Simulation summary

Formula & Functional & Remark & Result \\
\hline
P2/c InNbO4(010) on Fm-3m SrF2(111) & r²SCAN+rVV10 & - & ideal work of separation (W$_{sep}$) 0.62 J/m^2; d$_{min}$ (film–substrate) 2.17 Å; interface dipole potential 1.18 eV \\
Hf$_3$Ge$_2$(100) with a Pb(100) overlayer & r²SCAN+rVV10 & - & ideal work of separation (W$_{sep}$) 2.23 J/m^2; d$_{min}$ (film–substrate) 2.87 Å; work function difference (Pb minus Hf$_3$Ge$_2$) 0.42 eV \\
TaO$_2$(100) with a W$_2$C(010) overlayer & r²SCAN+rVV10 & - & ideal work of separation (W$_{sep}$) 3.02 J/m^2; d$_{min}$ (film–substrate) 1.96 Å; work function difference (W$_2$C minus TaO$_2$) 0.33 eV \\
Bi$_2$Te$_2$Se(0001) with an ErMg(110) overlayer & r²SCAN+rVV10 & this method failed a lab check: work of separation & ideal work of separation (W$_{sep}$) 1.56 J/m^2 \\
Cmcm VB(010) on Fd-3m YPt2(110) & r²SCAN+rVV10 & - & ideal work of separation (W$_{sep}$) 4.06 J/m^2; d$_{min}$ (film–substrate) 2.23 Å; work function difference (VB minus YPt$_2$) -0.57 eV \\
F-43m BP(110) on Fm-3m SnTe(110) & r²SCAN+rVV10 & - & ideal work of separation (W$_{sep}$) 1.44 J/m^2; d$_{min}$ (film–substrate) 2.31 Å; interface dipole potential 1.04 eV \\
rhombohedral MoS$_2$(0001) with a Sc$_3$InN(111) overlayer & r²SCAN+rVV10 & this method failed a lab check: work of separation & ideal work of separation (W$_{sep}$) 1.85 J/m^2 \\
K$_2$MgH$_4$(001) with a ZnIn$_2$Se$_4$(100) overlayer & r²SCAN+rVV10 & - & ideal work of separation (W$_{sep}$) 0.20 J/m^2; d$_{min}$ (film–substrate) 3.14 Å; interface dipole potential 0.90 eV \\
AgAlSe$_2$(101) with a HgCdTe$_2$(112) [zincblende (110)] overlayer & r²SCAN+rVV10 & - & ideal work of separation (W$_{sep}$) 0.48 J/m^2; d$_{min}$ (film–substrate) 2.78 Å; interface dipole potential -0.25 eV \\
F-43m GaP(110) on F-43m ZnSe(110) & r²SCAN+rVV10 & - & ideal work of adhesion 1.50 J/m^2; closest approach of atoms across the junction 2.33 Å; interface dipole energy 0.06 eV \\
AlN(11$\bar{2}$0) with a trigonal Si$_3$N$_4$(10$\bar{1}$0) overlayer & r²SCAN+rVV10 & - & ideal work of separation (W$_{sep}$) 2.46 J/m^2; d$_{min}$ (film–substrate) 1.55 Å; interface dipole potential 2.09 eV \\
PtS(101) with a CuBS$_2$(110) overlayer & r²SCAN+rVV10 & - & ideal work of separation (W$_{sep}$) 0.48 J/m^2; d$_{min}$ (film–substrate) 2.03 Å; interface dipole potential -0.34 eV \\